Calculated properties

| Formula | Symmetry | Theory | Result |
|---|---|---|---|
| ZrCu6Al6 | Immm | DFT-r2SCAN | ΔE$_f$ -0.37 eV per atom |
| rhombohedral MgMn$_3$I$_8$ | #166 | DFT-HSE06 | calculated min. direct gap 3.39 eV; calculated E$_g$ (with SOC) 3.11 eV |